Computed values

Task: estimate the MACE-MPA-0 (machine-learned potential) result for the Hf_Ta defect in WTaGe (P31m, No. 157) (sublattice concentration 1/9).
Answer: substitution energy -0.87 eV

Q: What does r2SCAN meta-GGA give for the Au_Cd defect in CdAg2GeS4 (Pna2_1, No. 33) (sublattice concentration 1/4)?
A: The substitution energy is 2.21 eV.

Task: estimate the HSE06 hybrid DFT result for the Nb_Sc defect (9-fold site) in Sc5Si2Sb (Fmmm, No. 69) (sublattice concentration 1/20).
Answer: substitution energy 0.57 eV

Q: What does r2SCAN meta-GGA give for Pd substituting for Pt in SrPt2Cd4 (P42/mnm) (1 in 8)?
A: The substitution energy is 0.23 eV.

Q: What does SevenNet-0 (machine-learned potential) give for Sb substituting for Te in AgBiTe2 (R-3m) (1 in 14)?
A: The substitution energy is 0.54 eV.

Q: What does HSE06 hybrid DFT give for the Ge_Ta defect in trirutile Ta2MgO6 (sublattice concentration 1/8) (remark: doubtful: it includes the strain energy of another functional's geometry)?
A: The substitution energy is 7.63 eV.

Task: estimate the WC result for the In_Al defect (site 1 of 2) in Al4Ga3P7 (Imm2, No. 44) (sublattice concentration 1/8) (remark: doubtful: it includes the strain energy of another functional's geometry).
Answer: substitution energy 0.87 eV

Task: estimate the DFT (PBEsol) result for the Fe_Sn defect in stannite SnHgCu2Se4 (sublattice concentration 1/4).
Answer: substitution energy 0.91 eV

Q: What does PET-OMat-S (machine-learned potential) give for Ca substituting for Mg in akimotoite (MgSiO3) (R-3) (1 in 8)?
A: The substitution energy is 0.22 eV.

Q: What does r2SCAN meta-GGA give for the Pd_Ru defect in Ga6IrRuBa2 (Fm-3m, No. 225) (sublattice concentration 1/4) (remark: doubtful)?
A: The substitution energy is -0.39 eV.

Task: estimate the r2SCAN meta-GGA result for the Al_Zn defect (site 1 of 3) in GaZn4Au3La2 (P-4m2, No. 115) (sublattice concentration 1/16).
Answer: substitution energy -0.48 eV

Q: What does r²SCAN+rVV10 give for Cr substituting for Al in delafossite CuAlO2 (R-3m) (1 in 16)?
A: The substitution energy is 2.21 eV.

Task: estimate the OFR2 result for the Ga_Al defect (site 1 of 2) in Al3MoNb12 (Pmmm, No. 47) (sublattice concentration 1/6) (remark: doubtful: it includes the strain energy of another functional's geometry).
Answer: substitution energy -0.06 eV

Task: estimate the MS0 result for the Al_Si defect (site 1 of 2) in WHfSi2C4 (P3m1, No. 156) (sublattice concentration 1/8) (remark: doubtful: it includes the strain energy of another functional's geometry).
Answer: substitution energy 0.38 eV

Q: What does BLYP give for the Zn_Si defect in NiSi (Pmmn, No. 59) (sublattice concentration 1/16) (remark: doubtful: it includes the strain energy of another functional's geometry)?
A: The substitution energy is -0.54 eV.

Task: estimate the rVV10 result for the Sb_Se defect (2-fold site) in PtTeSe4 (C2/m, No. 12) (sublattice concentration 1/24).
Answer: substitution energy -0.15 eV